formula, space group, functional, result
SrGeF, R-3m, GGA-PBEsol, volume per atom 20.4 A^3/atom
trigonal Al2LaBaGe2, P-3m1, GGA-PBEsol, ΔHf -0.60 eV/atom